Calculated properties

Compound & Symmetry & System & Theory & Remark & Result \\
\hline
Ca3Cu4 & R-3 & neutral Ca interstitial, 28-atom cell & HSE03 & doubtful: the cell, or its vacuum, may be too small for this result & density of states within about 0.4 eV of the Fermi level 0.441 states/eV per atom \\
NbPd₁₄Al & P4/mmm & - & r²SCAN+SOC & - & density of states within about 0.4 eV of the Fermi level 0.906 states/eV per atom \\
TaW₂SnS₈ & P3m1 & neutral V_W (site 1 of 2), 36-atom simulation cell & rVV10 & - & density of states within about 0.4 eV of the Fermi level 0.272 states/eV per atom \\
NbCr₂Se₆ & - & 2D sheet & r2SCAN & - & density of states within about 0.4 eV of the Fermi level 0.310 states/eV per atom; spin polarisation near the Fermi level 36.84 %; largest spin moment on one atom 2.606 μB \\
SrPd & P2₁/m & - & HSE06 & - & density of states within about 0.4 eV of the Fermi level 0.282 states/eV per atom \\
Ca₃Mg₄Ge₄ & C2/m & - & r²SCAN+rVV10 & - & density of states within about 0.4 eV of the Fermi level 0.126 states/eV per atom \\
BaCu4As2 & R-3m & - & PBEsol & - & density of states within about 0.4 eV of the Fermi level 0.291 states/eV per atom \\
Co₈Ni₃ & C2/m & - & HSE06 & - & density of states within about 0.4 eV of the Fermi level 0.362 states/eV per atom; spin polarisation near the Fermi level -42.55 % \\